First-principles data

dissociation of adsorbed Si2H6 into 2 adsorbed SiH3 on Mo(110) at a Br precoverage of 3.6 nm⁻², in-plane cell area 1.12 nm² | harmonic transition-state theory on RPBE//rev-vdW-DF2 (remark: an adsorbed state may be short-lived; only an estimate, as no saddle converged; further bonds break past the saddle) | log10 of the backward rate constant in s⁻¹ (300 °C, per site at unit coverages): -6.0
splitting of SiI2N(CH3)2* into N(CH3)2* and SiI2* on the tetragonal MoSi2(112) surface with silicon as the outermost layer | harmonic transition-state theory on optB88-vdW//rev-vdW-DF2 (remark: the same calculation in rev-vdW-DF2 missed its lab check on barriers; a pose with a barely broken bond is lower) | log10 of the backward rate constant in s⁻¹ (300 °C, per site at unit coverages): 10.1